We ran HSE06 on r2SCAN geometries on a Ga atom (neighbours O at 1.82, 1.85 and 1.87 Å; nearest metal In at 3.01 Å; 1.54 Å from the defect) with the most spin in its sphere at an O vacancy (charge +1; the missing O was bonded to 3 In and 1 Ga; nearest metals Ga at 1.5 Å, In at 1.9 Å, In at 2.3 Å, In at 2.9 Å and Ga at 3.7 Å) in amorphous In-Ga-Zn oxide (In:Ga:Zn = 3:2:1) (remark: a learned potential made the glass; this form is never the stable one in HSE06) and found that its s-projected atomic spin population (PAW sphere) is 0.050 electrons, its p contribution to the atom's net spin in its projector augmented-wave (PAW) sphere is 0.079 electrons and its d-orbital spin population in the atom's PAW sphere is 0.015 electrons.

When interstitial Rh in RhSi (P213) is calculated with PBEsol + dilute-defect thermodynamics (remark: not checked against measurements), the effective defect formation energy in the stoichiometric compound at low temperature is 4.50 eV.

When the reaction MoO2Cl2 → MoOCl2* + O* at a full inhibitor layer of aniline (bound by aniline → C6H6N* + ½ H2; 2.6 per nm²) on clean molybdenum (110) surface (1.54 nm² cell) is calculated with r2SCAN+rVV10 (remark: the inhibitors move aside, over an unknown barrier), the Bader charge of the reacting O atom at the transition state is -1.17 e.

When an O atom (bonded to 1 In, 1 Ga and 2 Zn; 3.24 Å from the defect) at an O vacancy holding one H (charge +1; as H on metal; the missing O was bonded to 1 Ga and 2 Zn; nearest metals Ga at 1.8 Å, Zn at 2.0 Å, Zn at 2.5 Å, Zn at 3.5 Å and Zn at 3.7 Å) in amorphous In-Ga-Zn oxide (In:Ga:Zn = 1:1:2) is calculated with HSE06 on r2SCAN geometries (remark: such values missed their lab check; a learned potential made the glass), the ¹⁷O C_Q is 3.86 MHz.

When an O atom (bonded to 1 In, 1 Ga and 2 Zn; 2.57 Å from the defect) at interstitial H (charge -1; as H on metal; nearest metals Zn at 1.7 Å, In at 1.8 Å, Ga at 3.0 Å, Zn at 3.0 Å and Ga at 3.5 Å) in amorphous InGaZnO4 (cooled at 270 K/ps) is calculated with HSE06 on r2SCAN geometries (remark: such values missed their lab check; a learned potential made the glass; usually not the lowest form at this charge), the ¹⁷O C_Q is -3.20 MHz.

We ran r2SCAN+rVV10 on the band of the Si-H stretch of SiH bonded to three Si (2 modes per cell) at the reacting site before the step SiH2Cl2(g) → SiH2Cl* + Cl* (at two bonded surface atoms (bare Ge and bare Ge)) on Si(110) slab with H atoms on the remaining surface sites (1.3 nm² cell) and found that its harmonic band position averaged over modes with intensities as weights is 2141 cm⁻¹, its Morse-corrected vibrational frequency is 2061 cm⁻¹ and its ν̃_harm with H replaced by ²H is 1540 cm⁻¹.

We ran transition-state theory on optB88-vdW//r2SCAN+rVV10 on (dimethylamino)trimethylsilane adsorbed on α-cristobalite SiO2(101) with 4.9 Cl per nm² (1.63 nm² cell, gas at 10 Pa) (remark: not checked against measurements) and found that its log10 θeq of the intact molecule at 250 °C, neglecting reactions is -7.7.

We ran DLPNO-CCSD(T)/CBS//B3LYP-D4 plus ωB97M-V/SMD solvation with no outer waters on the aqueous equilibrium [IrCl(H2O)5]²⁺ + Cl⁻ ⇌ [IrCl2(H2O)4]⁺ + H2O (remark: the same calculation in ωB97M-V/SMD missed its lab check; the method's mean absolute error on like measurements is 9.5 log units; a structure keeps a stray imaginary mode) and found that its log10 of the stability constant at 25 °C is 13.7.

When the C_{Si}–Mg_{Si} pair in beta-trisilicon tetranitride (No. 176) (charge -1, C1 symmetry, local vibrational mode: the 3rd highest of 3 found about its light atoms, mostly of atoms other than the defect's C, in a phonon gap) is calculated with HSE06 at r2SCAN's lattice (remark: its lab check passed, but had no case like this; further local modes may be missing; may lie within the host's longitudinal optical band), the harmonic frequency is 782 cm⁻¹.

When the gas-phase dissociative ionization e⁻ + GeMe(OH)3 → Ge(OH)3⁺ + CH3 + 2 e⁻ is calculated with r2SCAN-D4//ωB97X-D3(BJ) (remark: not checked against measurements), the 0 K thermochemical limit for the reaction is 10.96 eV.

When the reaction SiH3CH3(g) → SiH2CH3* + H* (dissociative adsorption; SiH2CH3 goes to the Sn atom and H to the Ge atom) at neighbouring atoms of two dimers in one row (bare Ge and bare Sn) on 2×1-reconstructed clean Ge(001) (2.56 nm² cell) is calculated with r2SCAN+rVV10, the transition-state interatomic distance of the Si–Sn bond made in the reaction is 3.00 Å, the transition-state interatomic distance of the H–Ge bond made in the reaction is 1.76 Å, the TS bond length of the Si–H bond that is cleaved is 1.76 Å and the lower bound on the imaginary frequency of the transition state is 340 cm⁻¹.

When the gas-phase ligand exchange via proton transfer Al(CH3)2Cl + (CH3)2NNH2 → Al(CH3N(CH3)NH)(CH3)2 + HCl is calculated with r2SCAN-D4//ωB97X-D3(BJ), the ΔrH(298 K) is 65.3 kJ mol⁻¹.

We ran rev-vdW-DF2 with HSE06 band edges on Mn_{Zr} in monoclinic zirconium oxide (No. 14) (with the pure elements as reservoirs) (remark: not checked against measurements) and found that its formation energy for EF in the middle of the band gap is 6.40 eV and its favoured charge state with the Fermi energy at the middle of the band gap is 0.00 e.

We ran RPBE + transition-state theory with a kT/h prefactor on a regular Al-Sn bond near the interface of amorphous Al2O3 on SnO(001) (0.7 Å into the SnO from interface 1, total charge 0, reaction: Al-Sn + H2O → Al-OH + H-Sn) (remark: one path at one site in one model; an end point may not be fully relaxed; the reactants have a lower arrangement; not checked against measurements) and found that its log10 of the ZPE-corrected forward rate constant in s⁻¹ at 125 °C is -17.6 and its log10 of the ZPE-corrected forward rate constant in s⁻¹ at 400 °C is -4.9.

We ran r2SCAN+rVV10 on a freestanding (001)-oriented nonpolar Pbcn HfO2 thin film with a thickness of 4 cation layers (indexed on a 4.9 × 5.7 × 5.2 Å cell, bare) (remark: not checked against measurements; the k-mesh can miss a band edge) and found that its mean electron affinity χ of the two faces, referenced to the bulk conduction band minimum is 2.32 eV.

We ran scalar-relativistic MP2 on an isolated neutral B–La atom pair (lowest electronic state found, head-on collision, by centre-of-mass energy) (remark: not checked against measurements) and found that its distance of closest approach r0 at E = 1 eV is 1.609 Å, its distance of closest approach r0 at E = 3 eV is 1.522 Å, its distance of closest approach r0 at E = 10 eV is 1.343 Å, its distance of closest approach r0 at E = 30 eV is 1.131 Å, its distance of closest approach r0 at E = 100 eV is 0.868 Å and its distance of closest approach r0 at E = 300 eV is 0.628 Å.

We ran r2SCAN on r2SCAN+rVV10 geometries on one HF molecule in fluorine-doped silicate glass (SiOF) with 7 at% F (Si36F8O68 supercell) (at one cell's lowest site, centred 2.76 Å from the nearest atom of the undisturbed glass, closest contact H to O 1.72 Å) (remark: not checked against measurements; the glass is a bond-switching model) and found that its incorporation energy E_inc (free-gas reference, negative means bound) is -0.39 eV.

We ran ωB97M-V//ωB97X-D3(BJ) on the electron-attachment-induced fragmentation of vapor-phase WClBr4 into WBr4⁻ and neutral Cl (remark: not checked against measurements; far from the other functionals) and found that its 0 K thermochemical limit for the reaction is 0.07 eV.

We ran scalar-relativistic PBE0 on an isolated neutral Ga–Cd atom pair (lowest electronic state found, relative to the separate atoms) (remark: not checked against measurements) and found that its interaction energy at a separation of 2.2 Å is 0.659 eV, its interaction energy at a separation of 2.4 Å is 0.004 eV and its interaction energy at a separation of 2.6 Å is -0.258 eV.

We ran binary-encounter-Bethe (BEB) theory on Hartree-Fock orbitals with an ωB97M-V threshold on gaseous InH2(NMe2) (name: (dimethylamido)dihydridoindium) (remark: not checked against measurements) and found that its total ionization cross section at an incident electron energy of 8 eV is 0.0301 Å², its total ionization cross section at an incident electron energy of 10 eV is 0.446 Å², its total ionization cross section at an incident electron energy of 12 eV is 0.982 Å², its total ionization cross section at an incident electron energy of 15 eV is 2.27 Å², its total ionization cross section at an incident electron energy of 20 eV is 4.99 Å² and its total ionization cross section at an incident electron energy of 30 eV is 8.82 Å².

When Cd on Al's site in alpha-Al2O3 (R-3c) (net spin 1 μB at charge 0 and 0 μB at charge -1) is calculated with DD-r2SCAN (remark: such values missed their lab check), the E(q = 0, Req of q = -1) − E(q = 0, Req of q = 0) is 1.06 eV, the Huang–Rhys factor S for relaxation in charge state 0 from the geometry of charge state -1 is 16, the effective vibrational energy ħΩ of the charge 0 state along the 0/-1 configuration coordinate is 54 meV, the E(q = -1, Req of q = 0) − E(q = -1, Req of q = -1) is 1.41 eV, the Huang–Rhys factor S for relaxation in charge state -1 from the geometry of charge state 0 is 21 and the effective vibrational energy ħΩ of the charge -1 state along the 0/-1 configuration coordinate is 60 meV.

When interstitial C near the interface of SiO2 on 4H-SiC(11-20) (2.2 Å into the amorphous SiO2 from interface 1, bonded to 1 O + 1 Si at charge +2, bonded to 1 O + 2 Si at charge -2) is calculated with DFT-HSE06 (remark: one site in one model), the integrated spin density in charge state -2 is 0.00 Bohr magnetons, the d_min of the C atom (bond to O, q = -2) is 1.408 Å, the IAO charge of the C atom, charge state -2 is -0.70 e and the highest Hirshfeld atomic spin density, on C, q = -2 is 0.10 Bohr magnetons.

We ran optB88-vdW//rev-vdW-DF2 on the reaction Ti(CH3)* + H* → Ti* + CH4* on Si-terminated TiSi(210) (axes b < c < a) (remark: the same calculation in rev-vdW-DF2 missed its lab check; the saddle is only one stage's, and another may be higher; DFT didn't follow the whole path) and found that its activation barrier with respect to the separately adsorbed reactants is 0.52 eV.

When a single Zn atom adsorbed on monolayer MoS2 is calculated with HSE06//r2SCAN+rVV10 (remark: the same calculation in r2SCAN+rVV10 missed its lab check on barriers), the hopping barrier along the easiest diffusion direction is 0.000 eV.